Calculated properties

| Formula | Space group | Theory | Remark | Energy of mixing from PbS2 and SnS2 in the Pa-3 structure [meV/atom] |
|---|---|---|---|---|
| tin lead sulfide Sn3PbS8 | R-3 | OFR2 | doubtful: the cell and its end members may not have kept one structure | -1.070 |